## NiCuAl$_2$Si$_2$ in P$\bar{4}$m2, tetragonal
r²SCAN results
calculated band gap: 0.00 eV

## BaAl2TeI6 in Cc
r2SCAN+rVV10 results
volume: 42.3 Å³/atom

## Li$_3$Ru$_2$CuSi$_2$ in R$\bar{3}$m, rhombohedral
GGA-PBEsol results
volume: 12.6 Å³/atom

## Li2TcSi3 in P63/mmc
r²SCAN results
volume: 14.7 Å³/atom

## LiPbTb$_3$Te$_3$ in Pm$\bar{3}$m, cubic, temperature: 300, doping: 20
a constant relaxation time in r2SCAN with spin-orbit coupling results
Seebeck coefficient with 10²⁰ electrons per cm³ at 300 K from the bands alone: -44 μV/K
Seebeck coefficient with 10²⁰ holes per cm³ at 300 K from the bands alone: 35 μV/K

## MgBe2Cl6 in C2/c
r2SCAN+rVV10 results
static dielectric constant: 5.6

## Li2AuTe in Fm-3m
GGA-PBEsol results
volume: 17.6 Å³/atom

## Ca2YbGa2H2 in I4/mmm
GGA-PBE results
density: 4.78 g/cm³
energy above competing phases: 12 meV/atom
cohesive energy: 2.69 eV/atom
states at Fermi level: 0.46 per eV per atom

## RbLiP in I4/mmm, tetragonal
HSE results
calculated least direct gap: 0.88 eV

## W$_3$ReB$_4$ in Imm2, orthorhombic
r²SCAN results
volume: 10.2 Å³/atom

## Sr$_2$Pd$_2$GeP in P$\bar{6}$m2, hexagonal
r2SCAN+rVV10 results
volume: 22.9 Å³/atom

## ordered Mg$_{0.5}$Cd$_{0.5}$SiAs$_2$ in P222$_1$, orthorhombic
r2SCAN+rVV10 results
formation energy: -0.30 eV/atom

## Li$_3$CuS$_2$ in Ibam, orthorhombic
HSE results
volume: 16.1 Å³/atom

## CaY$_4$Co$_2$ in P$\bar{3}$m1, trigonal
r²SCAN results
density: 4.22 g/cm³
energy above competing phases: 46 meV/atom
cohesive energy: 4.02 eV/atom
states at Fermi level: 0.60 per eV per atom

## Zr$_3$Se$_4$ in Cmmm, orthorhombic
GGA-PBEsol results
density: 6.51 g/cm³
states at Fermi level: 0.50 per eV per atom

## K5Pd2As2 in Cmcm
r2SCAN+rVV10 results
density: 3.55 g/cm³
cohesive energy: 2.59 eV/atom
states at Fermi level: 0.326 per eV per atom